compound  symmetry  case  theory  remark  k at 589 nm
InGa3PSb3  Amm2, #38  under biaxial strain of +1.5% in the (100) plane  GGA-PBEsol  doubtful  1.625
In2Al2PAs3  Cmmm  -  GGA-PBEsol  doubtful  2.498
titanium tungsten molybdenum sulfide (Ti2WMoS8)  Pmm2, #25  -  DFT-LDA  doubtful  0.595
lead cadmium selenide (Pb3CdSe4)  I4/mmm, #139  -  HSE  doubtful  1.026